Computed values

| Formula | Space group | System | Functional | Remark | Result |
|---|---|---|---|---|---|
| rocksalt CaO | - | stress-free, space group Fm-3m, pseudocubic axes a ≤ b ≤ c | PBEsol on r2SCAN+rVV10 geometries | not checked against measurements | mean Born effective charge of Ca along a 2.36 e; mean Born effective charge of Ca along b 2.36 e; mean Born effective charge of Ca along c 2.36 e; mean Born effective charge of O along a -2.36 e; mean Born effective charge of O along b -2.36 e; mean Born effective charge of O along c -2.36 e |
| amorphous form of AlF$_{3}$ | - | reaction Al* + 3 F* + 2 Al(CH3)3(g) → Al vacancy + 3 AlF(CH3)2(g) at a top Al atom (originally bonded to 5 F), 1.39 nm² surface cell | RPBE//r2SCAN+rVV10 | r2SCAN+rVV10 missed its lab check on which materials etch; one site of one small amorphous model | overall reaction energy per atom removed 1.85 eV |
| Sc-doped polar orthorhombic Hf$_{0.5}$Zr$_{0.5}$O$_{2}$ (Pca2₁) with Sc on 6.25% of cation sites and charge-compensating vacancies on 1.56% of O sites | - | stress-free, one Hf$_{15}$Zr$_{15}$Sc$_{2}$O$_{63}$ SQS, most favourable unconstrained ferroelectric reversal path identified in a cell of 32 f.u. | HSE06 on r2SCAN+rVV10 geometries | not checked against measurements; its saddle is one of uniform reversal | switching barrier 43.0 meV per formula unit |
| gas-phase dissociative electron attachment e⁻ + InH2(hmds) → InH(hmds)⁻ + H | - | hmds: bis(trimethylsilyl)amido | r2SCAN-D4//ωB97X-D3(BJ) | not checked against measurements | thermochemical threshold energy at 0 K 0.92 eV |
| monoclinic Hf$_{0.5}$Zr$_{0.5}$O$_{2}$ (P21/c) with uncompensated O vacancies on 3.12% of O sites | - | lattice-matched to the polar phase's (111) plane under +2% biaxial strain, own minimum-energy orientation, cation disorder from a single Hf$_{16}$Zr$_{16}$O$_{62}$ SQS | r2SCAN+rVV10 | - | density 8.241 g/cm³; effective polar phonon frequency 343 cm-1 |
| Nb | Im-3m | free-standing 0.66 nm thick (100) film, 4 atomic layers, 300 K, current along [011] | DFT (r2SCAN) | not checked against measurements; magnetic here, unlike the bulk, perhaps spuriously; functionals differ widely on its moments | ballistic conductance per width (Fermi level shifted by -0.2 eV) 10.3 G₀/nm; ballistic conductance per width (Fermi level shifted by -0.1 eV) 9.54 G₀/nm; ballistic conductance per width (Fermi level shifted by +0.1 eV) 8.48 G₀/nm; ballistic conductance per width (Fermi level shifted by +0.2 eV) 8.24 G₀/nm |
| gaseous RuH2Cl | - | name: chlorodihydridoruthenium | ωB97X-D3(BJ) | a species has a lower, rearranged form | zero-point energy 0.416 eV |
| 2H-WSe$_{2}$ | - | substitutional boron on the tungsten site (BW) | hybrid DFT (HSE06) | not checked against measurements | transition level above valence band (0/-1) 0.56 eV; transition level below conduction band (0/-1) 0.95 eV; transition level above valence band (-1/-2) 1.10 eV; transition level below conduction band (-1/-2) 0.41 eV |
| gas-phase dissociative ionization e⁻ + WMe3 → WMe2 + CH3⁺ + 2 e⁻ | - | - | B2GP-PLYP-D3(BJ)//ωB97X-D3(BJ) | not checked against measurements | thermochemical threshold energy at 0 K 12.78 eV |
| a-In-Ga-Zn-O (In:Ga:Zn = 3:1:1) containing an F_i defect | - | site where it relaxes to a fluoride ion in charge state -1, F coordinated to two In atoms at 2.15 and 2.27 Å, E$_{F}$ at the CBM, relative to ½F$_{2}$ | DD-PBE0 | a learned potential made the glass; not checked against measurements; one site in one model | formation energy (charge -1) -3.49 eV |
| pair of neutral Ne and Ga atoms in vacuum | - | collision: head-on, energy: CM frame, electronic state: lowest found | scalar-relativistic PBE0 | not checked against measurements | distance of closest approach (at 1 eV) 1.957 Å; distance of closest approach (at 3 eV) 1.641 Å; distance of closest approach (at 10 eV) 1.337 Å; distance of closest approach (at 30 eV) 1.098 Å; distance of closest approach (at 100 eV) 0.859 Å; distance of closest approach (at 300 eV) 0.633 Å |
| bare W(110) surface | - | reaction MoCl5 → MoCl4* + Cl* at a full inhibitor layer of trimethoxy(phenyl)silane (bound by SiPh(OMe)3 → SiC9H13O3* + ½ H2; 1.3 per nm²), less one molecule per cell,, 1.48 nm² supercell | r2SCAN+rVV10 | an unconfirmed saddle | Bader charge of the reacting Mo atom at the transition state 1.08 e; Bader charge of the reacting Cl atom at the transition state -0.62 e |
| the reaction NH2NH* → NHNH* + H* on Mo(111) | - | - | RPBE//rev-vdW-DF2 | - | activation barrier from the adsorbed reactant 0.89 eV |
| O2 Si1 | - | struck O lattice atom, α-quartz structure, PKA coordinated by 2 Si, 180-atom supercell, T = 0 K, recoil direction ~3° from [000$\bar{1}$] and 45° from the direction to a bonded neighbor, impact parameter 1.2 Å to the Si atom 1.1 Å ahead | r2SCAN molecular dynamics | - | greatest kinetic energy of any other atom (after a recoil of 11.9 eV) 1.2 eV; greatest kinetic energy of any other atom (after a recoil of 14.3 eV) 1.6 eV; greatest kinetic energy of any other atom (after a recoil of 17.2 eV) 1.8 eV; greatest kinetic energy of any other atom (after a recoil of 18.8 eV) 1.7 eV; greatest kinetic energy of any other atom (after a recoil of 20.6 eV) 1.6 eV |
| the reaction Al(CH3)2ClI* → Al(CH3)2I* + Cl* on Al-terminated Al3Ti(110) | - | - | rev-vdW-DF2 | this method puts whole depositions too far uphill; an adsorbate has partly split | reaction energy (each species adsorbed separately) -0.01 eV |
| InP:Be (F-43m, N_Be = 7.3×10²⁰ cm⁻³, 3.7% of In sites) | - | neutral dopant repeated periodically, cell clamped at the dopant-free r2SCAN+rVV10 lattice, SO coupling ignored | LAK on r2SCAN geometries | not checked against measurements | shift of the valence band edge on doping (aligned at the host's cores) 0.046 eV; spectral weight kept by the valence band edge 98 %; share of the valence band edge on Be 0.4 %; shift of the conduction band edge on doping (aligned at the host's cores) 0.048 eV; spectral weight kept by the conduction band edge 100 %; share of the conduction band edge on Be 0.8 % |
| splitting of the silicon model compound Si(SiH$_{3}$)$_{2}$(OH)-SiH$_{3}$ at the Si-Si bond by HCl in water | - | 3 more waters included explicitly, 1 mol dm⁻³ etchant with its components already associated, proceeds directly with no adduct | PBE0-D3(BJ)/SMD//B3LYP-D4 | this method missed its lab check | Gibbs energy of the reactant complex relative to the separated reactants (25 °C) 9.9 kJ/mol; Gibbs energy of the transition state relative to the separated reactants (Si-Cl forms, Si-Si breaks and 2 H transfers, 25 °C) 122.1 kJ/mol; Gibbs energy of the product complex relative to the separated reactants (25 °C) -34.3 kJ/mol |
| amorphous mixed oxide of indium, gallium and zinc in the atomic proportions 1:1:2 | - | O atom (bonded to 1 Ga and 3 Zn at 1.82 to 2.22 Å), undefected host, quenched structure no. 4 | DFT (r2SCAN) | such values missed their lab check; a learned potential made the glass | quadrupole coupling C_Q of ¹⁷O -2.62 MHz; field-gradient asymmetry η 0.39 |
| dissociation of WF$_{3}$Cl$_{3}$ into WF$_{2}$Cl$_{3}$ and F in the gas phase | - | - | PBE0-D3(BJ)//ωB97X-D3(BJ) | not checked against measurements | bond dissociation energy at 0 K 4.02 eV |
| additional F atom in a-WN | - | in one cell, at the most stable site, with nearby atoms W 2.04, W 2.04, N 2.32, N 2.34 Å away, without zero-point energy | PBEsol on rescaled r2SCAN geometries | not checked against measurements; a learned potential made the glass | solution energy at the most stable site (per atom, from F2 gas) -2.60 eV |
| the gas-phase reaction As(nPr)Cl2 → AsCl2 + nPr | - | - | CCSD(T)//PBE0-D3(BJ) | - | bond dissociation enthalpy at 298 K 259.9 kJ/mol |
| Mo interstitial in a-Ti$_{37}$Al$_{27}$C$_{36}$ | - | seeded in the largest open-volume sites and relaxed, site-averaged | DFT (r2SCAN) | not checked against measurements; a learned potential made the glass | solution energy (against bulk Mo) 0.30 eV |
| SiO$_{2}$ on the (001) surface of Si$_{0.75}$Ge$_{0.25}$ constrained in plane to the silicon lattice | - | Si atom (bonded to 3 Si at 2.34 to 2.39 Å and 1 As at 2.42 Å; bonded to the added As; 2.0 Å into the Si0.75Ge0.25 from the interface) at a Si dangling bond (backed by three Si) with As in place of the Si (charge 0; 0.6 Å into the Si0.75Ge0.25 from the interface) in a stack | r2SCAN ΔSCF on HSE06 geometries | atoms' shifts narrowly missed their lab check; one small model of the interface; the alloy is an ordered stand-in; the frozen core made Si's shifts 12% too large in test molecules | core-level Si 2p binding-energy shift (relative to the mean line inside the Si0.75Ge0.25 without the defect) 0.21 eV |
| Al(NMe2)3 adsorbed on bare RuAl(110) | - | associative (non-dissociative) adsorption at 1.00 nm⁻² | r2SCAN+rVV10 | some Bader basins are ill defined | net Bader charge on the adsorbate 0.13 e |
| gas-phase dissociative electron attachment e⁻ + NiCp(allyl) → NiCp + allyl⁻ | - | - | PBE0-D3(BJ)//ωB97X-D3(BJ) | not checked against measurements | thermochemical threshold energy at 0 K 2.48 eV |
| GaN:S (P6₃mc) with [S] = 9.2×10²⁰ cm⁻³ (2.08% of N sites) | - | periodic neutral impurities, r2SCAN lattice of the undoped host, spin-orbit coupling neglected | HSE06 on r2SCAN geometries | not checked against measurements | shift of the valence band edge on doping (aligned at the host's cores) -0.033 eV; spectral weight kept by the valence band edge 99 %; share of the valence band edge on S 1.1 %; shift of the conduction band edge on doping (aligned at the host's cores) -0.097 eV; spectral weight kept by the conduction band edge 98 %; share of the conduction band edge on S 0.8 % |
| diamond cubic Si | - | molybdenum interstitial (Mo$_\text{i}$), charge +1, spin 1/2, about C3v symmetry, nucleus: Si with 4 Si at 2.34 to 2.39 Å and 1 Mo at 2.49 Å, 2.49 Å from the atom with the most spin | hybrid DFT (HSE06) | sensitive to the k-mesh; rough, as it's sensitive to the k-mesh; the isotropic part lacks core polarization | isotropic ²⁹Si hyperfine coupling a 46.4 MHz; axial ²⁹Si hyperfine coupling b (A∥ = a + 2b) -0.65 MHz |
| pristine Cu(100) | - | ordered monolayer of the phosphonic acid C12H27O3P (R-PO(OH)2 → RPO3H* + ½ H2, R = dodecyl), coverage 5.26 molecules nm⁻², 2 per surface cell | rev-vdW-DF2 | a proton has passed between the heads, so the equation gives their average form | number of gauche bonds in the tails 0 per cell; mean number of bonds to the surface 2.5 per molecule; mean bond length from the molecule's O to the surface's Cu 2.03 Å |
| gaseous MoCl4(OtBu) | - | name: (tert-butoxo)tetrachloromolybdenum | ωB97M-V without VV10//ωB97X-D3(BJ) | - | dipole moment 6.42 D |
| gaseous VH3⁻ | - | quartet, anion of: vanadium trihydride | ωB97X-D3(BJ) | - | harmonic wavenumber (mode 1 of 6 in ascending order) 479 cm-1; harmonic wavenumber (mode 2 of 6 in ascending order) 480 cm-1; harmonic wavenumber (mode 3 of 6 in ascending order) 494 cm-1; harmonic wavenumber (mode 4 of 6 in ascending order) 1314 cm-1; harmonic wavenumber (mode 5 of 6 in ascending order) 1315 cm-1; harmonic wavenumber (mode 6 of 6 in ascending order) 1387 cm-1 |
| gallium nitride (GaN) | #186 | As_N at the inversion domain boundary with the IDB* structure on the (10$\bar{1}$0) plane, net charge 0 e | HSE06 on r2SCAN geometries | not checked against measurements | segregation energy (on the site nearest the fault plane, negative if bound) 0.206 eV; segregation energy (on the lowest site near the fault, negative if bound) -0.025 eV |
| heavily selenium-doped GaAs (F-43m, 1.4×10²¹ dopant atoms/cm³ on 6.25% of the arsenic sites) | - | periodic neutral impurities, r2SCAN lattice of the undoped host, spin-orbit coupling neglected | LAK on r2SCAN geometries | the same calculation in HSE06 missed its lab check | rise of the absorption edge (undoped host with as many electrons in rigid bands) 0.758 eV; optical effective mass (undoped host with as many electrons in rigid bands) 0.249 m_e; unscreened plasma energy (undoped host with as many electrons in rigid bands) 2.76 eV |